Compound  System  Functional  Remark  Solute binding energy at the most stable site relative to a substitutional site in bulk Cu, negative if bound [eV]
Zr segregated at the Σ5 (210)[001] symmetric tilt grain boundary in fcc Cu  one solute per 0.86 nm² of boundary area  RPBE  the same calculation in r2SCAN missed its lab check  -0.88